Computed values

Q: What does r²SCAN give for a (11-1) slab of Hg2P3Cl (C2/c, #15) (terminated by Hg over Cl, from the bulk band edges)?
A: The E_vac − E_VBM is 5.8 eV.